DFT results

| Compound | Space group | Case | Functional | Remark | Result |
|---|---|---|---|---|---|
| polar orthorhombic (Pca21) HfO2 with Ni on 9.38% of the cation sites and compensating vacancies on 4.69% of the O sites | - | fully relaxed, single Hf29Ni3O61 SQS | DFT-r2SCAN | - | εr^S (static, mean) 21.0; ε11^S (static, a = long axis) 18.5; b-axis static k value at fixed strain 22.1; static dielectric constant along the polar c axis at fixed strain 22.5 |
| amorphous MoO3 with an OH density of 4.1 nm⁻², as a model of native Mo oxide | - | reaction C6H11O* + H* → C6H12O at a full inhibitor layer of 3-hexyne (bound by hexyne + H* → C6H11*; 2.7 per nm²), surface cell area 1.46 nm² | transition-state theory on optB88-vdW//r2SCAN+rVV10 | r2SCAN+rVV10 missed its lab check on layers' densities and losses; one patch of a glass that a learned potential made; the loss may only thin the layer; the reference surface relaxed to a lower form | lg(r_net / s⁻¹) per site, competing pathways excluded, T = 150 °C -14.3; lg(r_net / s⁻¹) per site, competing pathways excluded, T = 250 °C -8.0; lg(r_net / s⁻¹) per site, competing pathways excluded, T = 350 °C -3.7; lg(r_net / s⁻¹) per site, competing pathways excluded, T = 450 °C -0.6 |
| Si-terminated tetragonal MoSi2(112) with Cl substituted for one first-layer Si atom | - | Cl does not stay on-site when relaxed | rev-vdW-DF2 | this method missed its lab check on pure metals | reaction energy for substituting Cl for Si, consuming HCl(g) and yielding ½ H2(g) and Si(s) -0.28 eV; energy of segregation from the corresponding site 4.4 Å deep to this site (negative if favorable) -3.80 eV |
| amorphous Al2O3 with 7.2×10¹⁴ OH/cm² | - | reaction HfCpCl3 → Hf(C5H5)Cl2* + Cl* (with one of the surface's OH pulled off it and onto the Hf in the product's settled form; HfCpCl3 = trichloro(cyclopentadienyl)hafnium), surface cell area 1.11 nm² | rev-vdW-DF2//r2SCAN+rVV10 | r2SCAN+rVV10 missed its lab check on barriers; includes a surface proton's move; one patch of a glass that a learned potential made; other bonds change too; the saddle may be that of another motion; the slab has a lower form | activation barrier relative to the adsorbed state 0.91 eV |
| clean Si(001)-2×1, with its top three layers of Ge | - | reaction BH3(g) → BH2* + H* (dissociative adsorption) at the two atoms of one dimer (bare Ge and bare Ge), 2.36 nm² cell | HSE06-D3(BJ)//r2SCAN+rVV10 | r2SCAN+rVV10 missed its lab check on barriers | Ea from the adsorbed state 0.14 eV; energy of the transition state above the separated reactants -1.28 eV; reverse barrier height Eb,rev 0.14 eV |
| BN | F-43m | vacancy on N's site, charge +1 | DFT-PBEsol | from a small supercell, whose images affect the defect strongly; a lower structure may have been missed; this charge state may not be the stable one | distance from the vacancy site to its 4 nearest B neighbors 1.65 Å |
| aqueous conversion of [TiO(C4H6O6)(H2O)4]²⁺ (distorted octahedral, singlet, ligand bound by 1 carboxyl O, protonated at alcohol O ×2 and carboxyl O ×2) to [Ti(C4H5O6)(OH)(H2O)3]²⁺ (octahedral, singlet, ligand bound by 1 alcohol O and 1 carboxyl O, protonated at alcohol O and carboxyl O ×2) | - | balanced by liquid water; ligand, in any protonation state: L-tartrate | PBE0-D3(BJ)/SMD//B3LYP-D4 with no outer waters | not checked against measurements | Gibbs energy change under standard-state conditions at 25 °C -14.8 kJ/mol |
| polar orthorhombic (Pca21) ZrO2 with In on 6.25% of the cation sites and compensating vacancies on 1.56% of the O sites | - | zero external stress, one Zr30In2O63 SQS supercell, one domain, index 1 for the long axis and 3 for the polar axis, pointing along P relative to fluorite | DFT-PBEsol | not checked against measurements | elastic modulus C44 76 GPa; elastic modulus C55 75 GPa; elastic modulus C66 106 GPa |
| Si | - | substitutional Li atom, -1 charge state with 2 unpaired e⁻ | DFT-r2SCAN | rough, as its electronic state depends on the k-points; rough, as an atom is too loosely held to be harmonic | Li self-force constant along the softest principal axis 3.2 eV/Å²; on-site force constant of Li along the intermediate principal axis 3.2 eV/Å²; Li self-force constant along the stiffest principal axis 6.0 eV/Å² |
| low-density non-crystalline InGaZnO4 (mass density 4.75 g/cm³) | - | O atom (bonded to 1 In, 1 Ga and 1 Zn; 3.08 Å from the defect) at an O vacancy holding one H (charge +1; as H on metal; the missing O was bonded to 2 In and 1 Ga; nearest metals Ga at 1.8 Å, In at 2.3 Å, In at 2.7 Å, Zn at 3.2 Å and In at 3.5 Å) | DFT-r2SCAN | such values missed their lab check; a learned potential made the glass | ¹⁷O C_Q 5.88 MHz; quadrupolar asymmetry parameter ηQ 0.65 |
| amorphous SiO2 with 4.1×10¹⁴ OH/cm² | - | reaction [C2H3O2]* + Hf(NMe2)4 → NMe2* + [C2H3O2]Hf(NMe2)3 (Hf(NMe2)4 = tetrakis(dimethylamido)hafnium) at a full inhibitor layer of acetic acid (bound by AcOH + OH* → C2H3O2* + H2O; 3.4 per nm²), 1.45 nm² surface unit cell, gas-phase pressure of 10 Pa | transition-state theory on rev-vdW-DF2//r2SCAN+rVV10 | not checked against measurements; from a constrained structure, not a true saddle; one patch of a glass that a learned potential made; the slab has a lower form; with estimated vibrations | lg(r_net / s⁻¹) per site, competing pathways excluded, T = 150 °C 0.7; lg(r_net / s⁻¹) per site, competing pathways excluded, T = 250 °C -0.5; lg(r_net / s⁻¹) per site, competing pathways excluded, T = 350 °C -1.2 |
| Hf0.5Zr0.5O2 (Pca2₁) doped with Ge at 6.25% of the cation sublattice | - | film orientation (001), -1% biaxial strain, Hf15Zr15Ge2O64 simulation cell, one quasi-random structure | DFT-r2SCAN | not checked against measurements | calculated bandgap energy (counting any defect levels) 4.38 eV |
| amorphous 3:1:2 indium-gallium-zinc oxide | - | Ga atom (bonded to 4 O; to 5 O without the defect; 3.46 Å from the defect) at interstitial H (charge +1; as a hydroxyl; nearest metals Zn at 2.5 Å, In at 2.5 Å, Zn at 2.7 Å, In at 2.8 Å and Ga at 3.5 Å) | LAK on r2SCAN geometries | such values missed their lab check; a learned potential made the glass; includes a lasting rearrangement of the glass | gallium-71 quadrupolar coupling C_Q -13.2 MHz |
| perovskite BaTiO3 | - | (111) film at -2% biaxial strain, space group R3m, pseudocubic axes a ≤ b ≤ c, single domain at 0 K and fixed strain | r2SCAN+rVV10 with PBEsol's Born charges and ε∞ | this method missed its lab check; functionals disagree over twofold along one direction; the cell is polar, so this may be a frozen ferroelectric's response | directionally averaged static relative permittivity εr 62.7; out-of-plane ε(0) 44.5; static dielectric constant along a 62.4; static dielectric constant along b 62.4; static εr along c 63.3 |
| OH-terminated β-Ga2O3(010) with 5.8 terminal OH/nm² plus 5.8 bridging OH/nm² | - | reaction O-H* + O-Sn(NMe2)3* → (O)2Sn(NMe2)2* + HNMe2 (later ligand exchange; following O-H* + Sn(NMe2)4 → O-Sn(NMe2)3* + HNMe2; the grafted Sn is bonded to one O and one OH of the surface), 1.37 nm² supercell | RPBE//r2SCAN+rVV10 | r2SCAN+rVV10 missed its lab check on barriers; a higher saddle may lie on the way | ΔE‡ (from the start of the path) 0.24 eV; reverse activation barrier measured from the adsorbed final state 0.39 eV; Ea,overall incl. desorption (largest energy increase from any state to a later one) 0.35 eV |
| gas-phase reaction Fe(nacnac)2 → Fe(nacnac) + nacnac | - | nacnac: N,N'-dimethyl-2,4-pentanediiminato | a collision-limit estimate on r2SCAN-D4//PBE0-D3(BJ) | not checked against measurements; a ground state's spin is unsure | log10 of the upper-bound first-order rate constant (s⁻¹) in the high-pressure limit at 200 °C -27.7; log10 of the upper-bound first-order rate constant (s⁻¹) in the high-pressure limit at 300 °C -19.2; log10 of the upper-bound first-order rate constant (s⁻¹) in the high-pressure limit at 400 °C -13.2 |
| polar orthorhombic (Pca21) Hf0.5Zr0.5O2 with La on 6.25% of the cation sites and compensating vacancies on 1.56% of the O sites | - | lattice-matched to the polar phase's (111) plane under -1% biaxial strain, own minimum-energy orientation, cation disorder from a single Hf15Zr15La2O63 SQS | r2SCAN+rVV10 | not checked against measurements | energy relative to the polar orthorhombic Pca2_1 film 0.0 meV per formula unit |
| prereaction complex for the Si(OSiH3)3(OSiCl2(CH2CH2CH3)) + HCl channel of the gas-phase SiCl3(CH2CH2CH3) + Si(OH)(OSiH3)3 reaction | - | singlet; second reactant: a molecular model of a lone silanol; surface modeled: silica | ωB97M-V//ωB97X-D3(BJ) | not checked against measurements | enthalpy change from the free reactants at 298 K -25.3 kJ/mol |
| gas-phase reaction La(SiMe3)Cl2 → LaCl2 + SiMe3 | - | - | a collision-limit estimate on r2SCAN-D4//PBE0-D3(BJ) | not checked against measurements | log10 of the upper-bound first-order rate constant (s⁻¹) in the high-pressure limit at 200 °C -4.6; log10 of the upper-bound first-order rate constant (s⁻¹) in the high-pressure limit at 300 °C -0.5; log10 of the upper-bound first-order rate constant (s⁻¹) in the high-pressure limit at 400 °C 2.4 |
| ligand-dissociation step Ir(CF3C(O)CC(CF3)O)* ⟶ Ir* + CF3C(O)CC(CF3)O* at the Ir(211) surface | - | - | rev-vdW-DF2 | this method missed its lab check; the barrier may be too low, as DFT didn't follow the whole path | reaction barrier measured from the adsorbed reactant 0.95 eV |
| amorphous GaZnO_x (Ga/Zn = 2/1) | - | random atom, defectless | HSE06 ΔSCF on r2SCAN geometries | not checked against measurements; a learned potential made the glass | ΔBE(O 1s) relative to the O mean in the defect-free film (max of 16 sites) 0.58 eV; 1σ spread of the O 1s core-level binding-energy shift over 16 sites 0.42 eV; chemical shift of the O 1s binding energy with respect to its average in the defect-free film, averaged over the 8 O atoms bound to 2 Ga and 1 Zn -0.15 eV; chemical shift of the O 1s binding energy with respect to its average in the defect-free film, averaged over the 3 O atoms bound to 1 Ga and 2 Zn -0.48 eV; Zn 2p core-level shift (CLS) averaged over 4 sites and referenced to the mean Zn binding energy in the defect-free film -0.05 eV; Eb(Zn 2p, lowest of 4 sites) − Eb(Zn 2p, defect-free film mean) -0.15 eV |
| gas-phase reaction Nb(NMe2)5 + H2O → Nb(NMe2)4(OH) + HNMe2 | - | - | transition-state theory on ωB97M-V//PBE0-D3(BJ) | not checked against measurements; the reactants first form a complex; the barrier from the reactants' complex may be much higher | decadic logarithm of the rate per molecule (s⁻¹) at T = 200 °C with 100 Pa of the co-reactant 2.3; decadic logarithm of the rate per molecule (s⁻¹) at T = 300 °C with 100 Pa of the co-reactant 2.2; decadic logarithm of the rate per molecule (s⁻¹) at T = 400 °C with 100 Pa of the co-reactant 2.1 |
| surface step Ni(PF3)(ads) → Ni(ads) + PF3(ads) on NiAl(110) with mixed Al/Ni termination | - | - | harmonic transition-state theory on RPBE//rev-vdW-DF2 | an earlier saddle may be higher; the saddle is mainly another motion than the bond's breaking | 200 °C forward rate constant, log10(k/s⁻¹) 1.3; 300 °C forward rate constant, log10(k/s⁻¹) 3.2; 400 °C forward rate constant, log10(k/s⁻¹) 4.5; log10 of the reverse rate constant in s⁻¹ at 300 °C, per site at unit coverages 7.7 |
| Mo(110) (clean) | - | band of the rock of CH3 bonded to C (mixed with the C-C stretch of CH3 bonded to C; the lower in wavenumber of 2 such; one mode per cell) at the reacting site after the step EtSH → SEt* + H* (EtSH dissociates at a bond to H), 1.1 nm² surface cell | DFT-PBEsol | such values missed their lab check in r2SCAN+rVV10; the product may have lower forms | harm. freq. 936 cm^-1 |
| Ru(dmbd)(CO)3 adsorbed on Ru(0001) | - | dmbd: 2,3-dimethylbutadiene | r2SCAN+rVV10//rev-vdW-DF2 | the same calculation in rev-vdW-DF2 missed its lab check on binding energies; a ligand is bound by another atom than usual; some starts fell apart, so it may be short-lived | harmonic Gibbs free energy of adsorption at 10 Pa and 200 °C -2.85 eV; harmonic Gibbs free energy of adsorption at 10 Pa and 300 °C -2.52 eV; harmonic Gibbs free energy of adsorption at 10 Pa and 400 °C -2.19 eV |
| the gas-phase silylation MoHCp(CO)3 + SiH4 → Mo(SiH3)Cp(CO)3 + H2 | - | - | ωB97M-V//ωB97X-D3(BJ) | not checked against measurements; part of the path wasn't followed, so the barrier may be higher | H(TS) − H(separated reactants) at 298 K on the singlet (S = 0) surface 191.7 kJ/mol |
| water-solvated [Ag(C6H4N3)(H2O)] complex | - | linear, singlet, ligand bound by 1 ring N; ligand, in any protonation state: benzotriazole | ωB97M-V/SMD//B3LYP-D4 with no outer waters | - | Ag–N(ring) WBI 0.34; Wiberg index of the silver–water bond 0.18 |
| the gas-phase reaction GeMe4 + H2O → GeMe3(OH) + CH4 | - | - | PBE0-D3(BJ) | - | magnitude of the imaginary frequency at the transition state 1266 cm^-1; interatomic distance between oxygen and hydrogen in the transition state, for the bond that breaks 1.166 Å; interatomic distance between germanium and carbon in the transition state, for the bond that breaks 2.436 Å; length of the incipient C-H bond at the first-order saddle point 1.435 Å; length of the incipient Ge-O bond at the first-order saddle point 2.113 Å |
| amorphous 1:3:2 indium-gallium-zinc oxide | - | O atom (bonded to 3 Ga; 3.30 Å from the defect) at an O vacancy (charge +2; the missing O was bonded to 1 In and 2 Ga; nearest metals Ga at 2.2 Å, In at 2.6 Å, Ga at 3.0 Å, Zn at 3.4 Å and In at 3.5 Å) | HSE06 on r2SCAN geometries | such values missed their lab check; a learned potential made the glass; includes a lasting rearrangement of the glass | ¹⁷O C_Q 5.43 MHz |
| gas-phase dissociation MoCp(OH) → Mo(OH) + Cp | - | - | B2GP-PLYP-D3(BJ)//ωB97X-D3(BJ) | not checked against measurements | BDE at 0 K 4.36 eV |
| La in place of Hf at the 180° domain wall on (010) in polar orthorhombic (Pca21) Hf0.5Zr0.5O2 | - | with the tetragonal pattern kept and the polar layers in register, cations ordered in planes that alternate along c, at -2% biaxial strain across the polar axis, charge -1, defect at (0, 0, 0) of the non-polar parent's cell, one defect per 53 Å² of wall | r2SCAN+rVV10 | not checked against measurements; the periodic cell distorts the wall's potential step; a lower state, in which the wall leaves or distant rows reverse, isn't counted; uncorrected for its images' field, which can attract the wall | defect binding energy at the domain wall, where positive values favor binding 0.419 eV |
| gaseous BH2(SiMe3) | - | name: (trimethylsilyl)borane | binary-encounter-Bethe (BEB) theory on Hartree-Fock orbitals with an ωB97M-V threshold | not checked against measurements | total electron impact ionisation cross-section at 70 eV 14.9 Å²; total electron impact ionisation cross-section at 100 eV 14.2 Å²; total electron impact ionisation cross-section at 200 eV 10.9 Å²; total electron impact ionisation cross-section at 500 eV 6.26 Å²; total electron impact ionisation cross-section at 1000 eV 3.76 Å² |